Hf₂ZnN (hafnium zinc nitride) [R3̄m], (112̄0)-oriented surface, 9.6 Å thin film; vdW-DF3-opt1 (remark: doubtful: it includes the strain energy of another functional's geometry); specific surface energy 2.23 J/m2